Simulation summary

1. w-AlN, complex formed by a B atom occupying an Al lattice site and a Be atom occupying an Al lattice site, charge 0, spin 1/2, about C1 symmetry, nucleus: N with 1 B at 1.67 Å and 3 Al at 1.93 to 1.94 Å, 2.5 Å from the atom with the most spin: HSE06 ¹⁴N A-tensor eigenvalue of smallest magnitude 10.6 MHz, ¹⁴N HFC principal value Aii (second largest in magnitude) 10.7 MHz, principal ¹⁴N hyperfine coupling constant of largest magnitude 24.8 MHz, core contribution to A_iso(¹⁴N) -4.42 MHz
2. wurtzite GaN, complex formed by a Sc atom occupying a Ga lattice site and a missing Ga atom, charge 0, spin 3/2, about Cs symmetry, nucleus: N with 3 Ga at 1.94 to 1.95 Å, 3.61 Å from the atom with the most spin: HSE06 ¹⁴N A-tensor eigenvalue of smallest magnitude -0.33 MHz, ¹⁴N HFC principal value Aii (second largest in magnitude) -0.38 MHz, principal ¹⁴N hyperfine coupling constant of largest magnitude 36.8 MHz, core contribution to A_iso(¹⁴N) -12.7 MHz
3. BN (F-43m), C on N's site next to S on N's site, charge +1, spin 1/2, about Cs symmetry, nucleus: N with 4 B at 1.53 to 1.59 Å, 2.57 Å from the atom with the most spin, mean of 2 alike: HSE06 ¹⁴N A-tensor eigenvalue of smallest magnitude 1.56 MHz, ¹⁴N HFC principal value Aii (second largest in magnitude) 1.68 MHz, principal ¹⁴N hyperfine coupling constant of largest magnitude 6.58 MHz, core contribution to A_iso(¹⁴N) -1.57 MHz